Calculated properties

transition-state theory with Eckart tunneling on ωB97M-V//ωB97X-D3(BJ) predicts that the exchange reaction NbBr5(g) + SiH2I2(g) → NbBr4I(g) + SiH2BrI(g) (remark: not checked against measurements) has a log10 k_HPL at 100 °C (k in cm³/molecule/s) of -25.4, a log10 k_HPL at 200 °C (k in cm³/molecule/s) of -23.4, a log10 k_HPL at 300 °C (k in cm³/molecule/s) of -22.1 and a log10 k_HPL at 400 °C (k in cm³/molecule/s) of -21.1.

transition-state theory with Eckart tunneling on r²SCAN-D4//ωB97X-D3(BJ) gives the gas-phase ligand exchange SiCl(CH3)3 + SiCl(CH3)3 → SiCl2(CH3)2 + Si(CH3)4 (remark: not checked against measurements; one step's saddle wasn't found in DFT) a log10 k_HPL at 100 °C (k in cm³/molecule/s) of -46.4, a log10 k_HPL at 200 °C (k in cm³/molecule/s) of -39.9, a log10 k_HPL at 300 °C (k in cm³/molecule/s) of -35.6 and a log10 k_HPL at 400 °C (k in cm³/molecule/s) of -32.6.

transition-state theory with Eckart tunneling on CCSD(T)//ωB97X-D3(BJ) predicts that vapor-phase SiF2 insertion into a bond of VOCl3 producing VO(SiClF2)Cl2 (remark: the same calculation in ωB97M-V missed its lab check on rates; may be far slower at low pressure; its basis overbinds saddles with such heavy atoms, so the barrier is probably too low) has a log10 k_HPL at 100 °C (k in cm³/molecule/s) of -16.2, a log10 k_HPL at 200 °C (k in cm³/molecule/s) of -15.8, a log10 k_HPL at 300 °C (k in cm³/molecule/s) of -15.5 and a log10 k_HPL at 400 °C (k in cm³/molecule/s) of -15.2.

transition-state theory with Eckart tunneling on CCSD(T)//ωB97X-D3(BJ) gives gas-phase protolytic ligand exchange between RuCl4 and CH3CH(CH3)OH forming Ru(CH3CH(CH3)O)Cl3 and HCl (remark: the same calculation in ωB97M-V missed its lab check on rates; a ground state's spin is unsure; its basis overbinds saddles with such heavy atoms, so the barrier is probably too low) a log10 k_HPL at 100 °C (k in cm³/molecule/s) of -14.8, a log10 k_HPL at 200 °C (k in cm³/molecule/s) of -14.9, a log10 k_HPL at 300 °C (k in cm³/molecule/s) of -14.8 and a log10 k_HPL at 400 °C (k in cm³/molecule/s) of -14.8.